Si/Ti-terminated Ti5Si3(0001) with adsorbed SiF2I by RPBE//rev-vdW-DF2 (remark: the same calculation in rev-vdW-DF2 missed its lab check; the program warned about an electronic state; some starts fell apart, so it may be short-lived) -> ΔE_form (ref. HF(g), SiH4(g), HI(g), H2(g)) -4.12 eV
reactant complex of the gas-phase reaction Mo(N(CH3)2)4 + Si(OH)(NH2)3 → Mo(OSi(NH2)3)(N(CH3)2)3 + HN(CH3)2, singlet; second reactant: a molecular model of a silanol on nitride; surface modeled: silicon nitride by PW6B95-D3(BJ)//ωB97X-D3(BJ) (remark: not checked against measurements; spin-contaminated) -> relative enthalpy ΔH at 298 K (isolated reactants taken as zero) -30.3 kJ mol⁻¹
pristine Cu(100), N atom (bonded to 3 H, and to Cu of the surface) of intact adsorbed NH3, θ = 0.99 nm⁻² by r2SCAN on r2SCAN+rVV10 geometries -> Bader charge on N in the ground state -1.26 e, Bader charge of N with the core hole (hole charge included) -1.36 e, gain in QTAIM electron population of the adsorbate due to the core hole (exaggerates the charge transfer) 0.52
La2O3(0001) (hexagonal phase, clean surface), N atom (bonded to 2 C and Hf, and to La of the surface; one of 3 alike) of intact adsorbed HfCp(NMe2)3, θ = 0.83 nm⁻² by PBEsol ΔSCF on r2SCAN+rVV10 geometries (remark: not checked against measurements; a little less sure, as it converged slowly) -> N 1s core-level shift (CLS) vs. N bonded to 2 C and Hf in gas-phase CpHf(NMe2)3, averaged over 3 such atoms -0.50 eV
a-InGaZnO (In:Ga:Zn = 2:3:1), In atom (bonded to 5 O and 1 H; to 6 O without the defect; 2.14 Å from the defect) at an O vacancy holding two H (charge 0; as two H on metals; the missing O was bonded to 2 In and 2 Ga; nearest metals Ga at 2.2 Å, In at 2.3 Å, In at 2.4 Å, Ga at 2.5 Å and In at 3.4 Å) by r2SCAN (remark: not checked against measurements; a learned potential made the glass; with the core hole its sign may differ) -> In 1s binding energy shift in the initial-state approximation, relative to the In mean in the pristine film -0.17 eV, change in the atom's initial-state In 1s binding energy on introducing the defect 0.07 eV
β-Ga2O3 in C2/m, Zr on Ga's site next to a vacancy of O, on the Ga site with 6 O neighbours at a mean 2.00 Å and the O site with 3 Ga neighbours at a mean 1.87 Å, net spin 0 μB at charge +1 and 1 μB at charge 0 by HISS (remark: the pair isn't bound at some charges; such barriers missed their lab check, and real ones can be far lower) -> ΔEb for electron capture, q = +1 (classical, from potential energy curves along the configuration coordinate) 0.12 eV
pristine Al(111), ordered monolayer of the amine C18H39N (R-NH2 → RNH2*, R = octadecyl), coverage 3.63 molecules nm⁻², 1 per surface cell by rev-vdW-DF2 (remark: not checked against measurements) -> work function Φ of the uncoated substrate 4.28 eV
Sn substituting for Ga near the a-HfO2/a-InGaZnO4 interface, 1.1 Å deep in the a-InGaZnO4 layer measured from interface 1, bonded to 5 O by HSE06 (remark: one site in one model; shallow levels aren't counted; a lower state of another sort isn't counted) -> stable charge q between the valence and conduction band edges of a-InGaZnO4 1 e
α-cristobalite SiO2(101) with 4.9 single silanols per nm², band of the O-C stretch of CH3 bonded to O (the higher in wavenumber of 2 such; 2 modes per cell) at the reacting site after the step Hf-O-H* + Ti(OMe)4 → Hf-O-Ti(OMe)3* + MeOH (earlier: HfCl4 binds at O-H and loses Cl as HCl, then H2O replaces the grafted group's Cl with OH, releasing HCl (three times)), 1.6 nm² cell by rev-vdW-DF2 (remark: the product may have lower forms) -> average length of the bonds undergoing the stretching vibration 1.411 Å
InAl3As4 in P-43m, Ge on In's site, an ordered alloy by DD-RSH-CAM (remark: not converged with the cell's size; a lower state may be missing; a charge may not be stable; this method missed its lab check on levels) -> PL FWHM (300 K, hole capture, initial charge 0) 0.24 eV
F-modified Si(100) (13.5 F nm⁻² added to the bare p(2×2) buckled-dimer reconstruction), one impact of a neutral 25 eV He atom, θi = 0°, b = 0.72 Å from F at +1.0 Å and 1.81 Å from Si at −0.2 Å relative to the top, T_slab = 0 K, at max force on the projectile by PBEsol on r2SCAN geometries (remark: not checked against measurements; one trajectory, not a mean) -> potential energy referenced to the undisturbed surface and a distant projectile 14.46 eV
4H-silicon carbide, gallium-fluorine pair (Ga_Si–F_C), 4H, charge state +1, S = 1/2, hexagonal Si and quasi-cubic C sites, approximately C1 symmetry by DD-PBE0 on HSE06 geometries (remark: this charge is never the stable one) -> spin population summed over all C atoms 0.21 electrons, spin population summed over all F atoms 0.12 electrons, spin population summed over all Ga atoms 0.06 electrons, spin population summed over all Si atoms 0.61 electrons
magnesium oxide (MgO), interstitial oxygen, C2h center carrying a charge of +1 by r2SCAN -> O–O bond length at the defect 1.362 Å, total spin magnetic moment 1 μ_B
a-InGaZnO (In:Ga:Zn = 2:1:3), O atom (neighbours Ga at 1.86 Å (which has 4 O), Zn at 2.10 Å (4 O), Zn at 2.19 Å (4 O), In at 2.19 Å (5 O); 2.37 Å from the defect) at an O vacancy (charge 0; the missing O was bonded to 2 In, 1 Ga and 1 Zn; nearest metals In at 1.9 Å, In at 2.2 Å, Ga at 2.4 Å, Zn at 3.0 Å and Zn at 3.4 Å), spectrum broadened by 1 eV, photon energies calibrated using the experimental ZnO peak by r2SCAN with half a core hole (remark: such values missed their lab check; a learned potential made the glass; includes a lasting rearrangement of the glass) -> oxygen K-edge photoabsorption onset (defined by σ reaching 0.25 Mb) 531.29 eV, E_centroid (O K-edge XAS, 528–548 eV) 538.58 eV, O K-edge NEXAFS peak position (1st of 3) 534.9 eV, O K-edge XAS peak position (peak 2 of 3) 539.6 eV, position of the 3rd of 3 oxygen K-edge X-ray absorption peaks 545.6 eV
amorphous Si3N4 bearing 4.3 NH2 groups and 4.3 NH groups per square nanometer, C atom (in a molecule with no bond to the surface; bonded to 3 H and C) of intact adsorbed acetic acid, θ = 0.86 nm⁻² by r2SCAN ΔSCF on r2SCAN+rVV10 geometries (remark: its lab check passed, but had no case like this; one small patch, and a learned potential made the glass; the surface is metastable, as it has a lower form) -> EB(C 1s) (adsorbate-free surface E_vac = 0, calibrated to one experimental line) 289.44 eV
gaseous Ga(acac), name: (acetylacetonato)gallium by G0W0@ωB97X-D3(BJ)//ωB97X-D3(BJ) (remark: not checked against measurements) -> ionisation energy of occupied level 2, counted from the highest, degenerate levels grouped 9.0 eV, ionisation energy of occupied level 3, counted from the highest, degenerate levels grouped 10.0 eV, ionisation energy of occupied level 4, counted from the highest, degenerate levels grouped 11.8 eV, ionisation energy of occupied level 5, counted from the highest, degenerate levels grouped 12.5 eV, ionisation energy of occupied level 6, counted from the highest, degenerate levels grouped 13.2 eV, ionisation energy of occupied level 7, counted from the highest, degenerate levels grouped 13.8 eV
SiH4* → SiH3* + H* on Mo(321) already carrying 6.3 × 10¹⁴ I adatoms/cm², surface cell area 1.11 nm² by optB88-vdW//rev-vdW-DF2 (remark: not checked against measurements; an adsorbed state may be short-lived; it may split as it lands) -> ΔrE for separately adsorbed species -1.00 eV
bare r-TiO2(110) (r = rutile), etch step *TiF + HF(g) → *TiF-F + H (on 1 O) (HF splitting its H-F bond; once the site has reacted with 1 HF), 1.15 nm² surface cell by r2SCAN+rVV10 (remark: sensitive to the slab's thickness) -> length of the newly formed Ti-F bond in the product 1.85 Å
bimolecular gas-phase exchange Ta(CH3)3Cl2 + Ga(CH3)3 → Ta(CH3)4Cl + Ga(CH3)2Cl by r2SCAN-D4//ωB97X-D3(BJ) (remark: not checked against measurements) -> enthalpy change of the reaction at 298 K 47.5 kJ mol⁻¹
silver (Ag) in Fm-3m, Bi substituting for Ag at the (111) coherent twin boundary by RPBE on rescaled r2SCAN geometries (VASP) (remark: not checked against measurements) -> E_seg at the site nearest the fault plane, negative for binding -0.018 eV
polar orthorhombic (Pca21) HfO2 with Ca on 3.12% of the cation sites and Mo on 3.12% of the cation sites, stress-free, single Hf30CaMoO64 special quasirandom structure, collective polarization reversal through the Pbcm intermediate with oxygen crossing the cation planes by LDA (remark: not checked against measurements) -> energy barrier for polarization reversal 155.3 meV per formula unit, total energy change on polarization reversal with the dopant configuration frozen 0.6 meV per formula unit, ½ΔP on switching, c-axis component 67.5 μC cm⁻²
Co(0001) with a terrace F coverage of 1.2 nm⁻², etch step *CoF + *F → CoF2(g) (the Co is an adatom, and takes F from the terrace), 0.84 nm² surface cell by rev-vdW-DF2//r2SCAN+rVV10 (remark: not checked against measurements; the initial surface has a lower form) -> E_rxn to the adsorbed product (lowest-energy configuration found) -0.11 eV
single Cr atom on suspended pristine single-layer 1H-WSe2, 2% biaxial tension applied by rev-vdW-DF2 on r2SCAN+rVV10 geometries (remark: not checked against measurements; assumes that the spin changes freely) -> through-sheet diffusion barrier from where the atom lands 0.79 eV
the reactant complex of the gas-phase ligand exchange MoH(O)2Cl + BH3 → MoH2(O)2 + BH2Cl, singlet by ωB97M-V//ωB97X-D3(BJ) (remark: not checked against measurements) -> relative enthalpy ΔH at 298 K (isolated reactants taken as zero) -138.1 kJ mol⁻¹